A sheet of Sn2PtS6 in C2/m, monoclinic (1 layer) was studied in GW (G0W0 from r2SCAN), where its theoretical band gap equals 3.17 eV. SrAg2GaSn in Imm2, orthorhombic was studied in DFT-HSE06, where its theoretical band gap equals 0.00 eV.